We ran r²SCAN on Al5 Pd2 Zr1 [I4/mmm, no. 139] and found that its orbital-resolved DOS at EF for Zr 4d (eV⁻¹ per Zr atom) is 0.27, its orbital-resolved DOS at EF for Pd 4d (eV⁻¹ per Pd atom) is 0.17 and its orbital-resolved DOS at EF for Al 3p (eV⁻¹ per Al atom) is 0.13.
We ran r²SCAN on Sr4Tl2N [I41/amd] and found that its orbital-resolved DOS at EF for Sr 4d (eV⁻¹ per Sr atom) is 0.34, its orbital-resolved DOS at EF for Tl 6s (eV⁻¹ per Tl atom) is 0.009, its orbital-resolved DOS at EF for Tl 6p (eV⁻¹ per Tl atom) is 0.78 and its orbital-resolved DOS at EF for N 2p (eV⁻¹ per N atom) is 0.048.
When SrIrGe2Si [I4mm] is calculated with r²SCAN, the orbital-resolved DOS at EF for Sr 4d (eV⁻¹ per Sr atom) is 0.21, the orbital-resolved DOS at EF for Ir 5d (eV⁻¹ per Ir atom) is 0.38, the orbital-resolved DOS at EF for Ge 4s (eV⁻¹ per Ge atom) is 0.045, the orbital-resolved DOS at EF for Ge 4p (eV⁻¹ per Ge atom) is 0.21 and the orbital-resolved DOS at EF for Si 3p (eV⁻¹ per Si atom) is 0.38.
We ran r²SCAN on ScCrRh2 [P4/mmm] and found that its orbital-resolved DOS at EF for Sc 3d (eV⁻¹ per Sc atom) is 0.16, its orbital-resolved DOS at EF for Cr 3d (eV⁻¹ per Cr atom) is 0.80 and its orbital-resolved DOS at EF for Rh 4d (eV⁻¹ per Rh atom) is 0.67.
When K1 Rh2 Se4 [P2/m, no. 10] is calculated with r2SCAN+rVV10, the orbital-resolved DOS at EF for Rh 4d (eV⁻¹ per Rh atom) is 1.01 and the orbital-resolved DOS at EF for Se 4p (eV⁻¹ per Se atom) is 0.82.
We ran r²SCAN on Fe1 Sb2 Sc3 Zr3 [P-62m, no. 189] and found that its orbital-resolved DOS at EF for Sc 3d (eV⁻¹ per Sc atom) is 0.70, its orbital-resolved DOS at EF for Zr 4d (eV⁻¹ per Zr atom) is 0.90, its orbital-resolved DOS at EF for Fe 3d (eV⁻¹ per Fe atom) is 0.36, its orbital-resolved DOS at EF for Sb 5s (eV⁻¹ per Sb atom) is 0.003 and its orbital-resolved DOS at EF for Sb 5p (eV⁻¹ per Sb atom) is 0.10.
When Ba5In [P4/mmm] is calculated with r²SCAN, the orbital-resolved DOS at EF for Ba 5d (eV⁻¹ per Ba atom) is 0.37, the orbital-resolved DOS at EF for In 5s (eV⁻¹ per In atom) is 0.029 and the orbital-resolved DOS at EF for In 5p (eV⁻¹ per In atom) is 0.58.
When In1 Mg1 Ti1 [Pmmn, no. 59] is calculated with r²SCAN, the orbital-resolved DOS at EF for Ti 3d (eV⁻¹ per Ti atom) is 0.74, the orbital-resolved DOS at EF for In 5s (eV⁻¹ per In atom) is 0.045 and the orbital-resolved DOS at EF for In 5p (eV⁻¹ per In atom) is 0.24.
We ran r2SCAN+rVV10 on TaNiSe2 [P21/c] and found that its orbital-resolved DOS at EF for Ni 3d (eV⁻¹ per Ni atom) is 0.25, its orbital-resolved DOS at EF for Ta 5d (eV⁻¹ per Ta atom) is 0.58 and its orbital-resolved DOS at EF for Se 4p (eV⁻¹ per Se atom) is 0.089.
When Ni1 Sb1 Sn1 [Pmn21, no. 31] is calculated with r²SCAN, the orbital-resolved DOS at EF for Ni 3d (eV⁻¹ per Ni atom) is 0.19, the orbital-resolved DOS at EF for Sn 5s (eV⁻¹ per Sn atom) is 0.033, the orbital-resolved DOS at EF for Sn 5p (eV⁻¹ per Sn atom) is 0.24, the orbital-resolved DOS at EF for Sb 5s (eV⁻¹ per Sb atom) is 0.027 and the orbital-resolved DOS at EF for Sb 5p (eV⁻¹ per Sb atom) is 0.34.
We ran r²SCAN on La3ScIr8 [R3m] and found that its orbital-resolved DOS at EF for La 5d (eV⁻¹ per La atom) is 0.27, its orbital-resolved DOS at EF for La 4f (eV⁻¹ per La atom) is 0.027, its orbital-resolved DOS at EF for Sc 3d (eV⁻¹ per Sc atom) is 0.24 and its orbital-resolved DOS at EF for Ir 5d (eV⁻¹ per Ir atom) is 0.41.
We ran r²SCAN on Ag3 Ga3 Sr1 [P21/m, no. 11] and found that its orbital-resolved DOS at EF for Sr 4d (eV⁻¹ per Sr atom) is 0.49, its orbital-resolved DOS at EF for Ag 4d (eV⁻¹ per Ag atom) is 0.064, its orbital-resolved DOS at EF for Ga 4s (eV⁻¹ per Ga atom) is 0.057 and its orbital-resolved DOS at EF for Ga 4p (eV⁻¹ per Ga atom) is 0.45.